DFT results

When a film of scandium on InAlAs₂ (110) is calculated with r2SCAN with HSE06 band edges (remark: this method failed a lab check: a barrier's change between two contacts on one III–V crystal; this method failed a lab check: a barrier's change between two nitrides or other such compounds on Si or Ge), the electron barrier is 0.328 eV and the hole barrier is 1.03 eV.

We ran r2SCAN+rVV10 with HSE06 band edges on the indium (110)/monoclinic hafnium oxide (10-1) interface, coincidence cell 3 (remark: this method failed a lab check: a barrier's change between two metals on one substrate) and found that its electron barrier is 1.88 eV and its hole barrier is 3.79 eV.

We ran r2SCAN+rVV10 with HSE06 band edges on Pm-3m FeCo(110) on R-3m CuAlO2(01-12) (remark: this method failed a lab check: a barrier's change between two metals on one substrate) and found that its electron barrier is 1.55 eV and its hole barrier is 1.94 eV.

When a film of zirconium nitride on silicon (110) is calculated with r2SCAN with HSE06 band edges (remark: this method failed a lab check: a barrier's change between two nitrides or other such compounds on Si or Ge), the electron barrier is 0.518 eV and the hole barrier is 0.601 eV.

When P6/mmm FeSn(0001) on P-3m1 SrMg2Sb2(0001) is calculated with r2SCAN+rVV10 with HSE06 band edges (remark: this method failed a lab check: a barrier's change between two metals on one substrate), the electron barrier is 0.278 eV and the hole barrier is 1.02 eV.

We ran r2SCAN+rVV10 with HSE06 band edges on the molybdenum ditelluride monolayer/niobium carbide (100) interface (remark: this method failed a lab check: a barrier's change between two contacts, against spectra) and found that its electron barrier is 0.249 eV and its hole barrier is 1.13 eV.

When the tetrairon nitride (111)/Mg₄Nb₂O₉ (0001) interface is calculated with r2SCAN+rVV10 with HSE06 band edges (remark: this method failed a lab check: a barrier's change between two metals on one substrate), the electron barrier is 1.78 eV and the hole barrier is 3.46 eV.

We ran r2SCAN with HSE06 band edges on a film of Er₃Si₅ on germanium (111) (remark: 4f levels left out) and found that its electron barrier is 0.247 eV and its hole barrier is 0.406 eV.

When the Zr₃Al₃C₅ (0001)/lithium iodide (100) interface is calculated with r2SCAN+rVV10 with HSE06 band edges (remark: this method failed a lab check: a barrier's change between two metals on one substrate), the electron barrier is 1.46 eV and the hole barrier is 3.50 eV.

When the aluminum (111)/magnesium dititanate (001) interface is calculated with r2SCAN+rVV10 with HSE06 band edges (remark: this method failed a lab check: a barrier's change between two metals on one substrate), the electron barrier is 0.550 eV and the hole barrier is 3.90 eV.

We ran r2SCAN with HSE06 band edges on a film of zinc on gallium phosphide (110) (remark: this method failed a lab check: a barrier's change between two contacts on one III–V crystal; this method failed a lab check: a barrier's change between two nitrides or other such compounds on Si or Ge) and found that its electron barrier is 1.42 eV and its hole barrier is 0.819 eV.

We ran r2SCAN+rVV10 with HSE06 band edges on the platinum diselenide (0001)/hexagonal zinc sulfide (0001)A [4H polytype] interface (remark: this method failed a lab check: a barrier's change between two metals on one substrate) and found that its electron barrier is 1.41 eV and its hole barrier is 2.03 eV.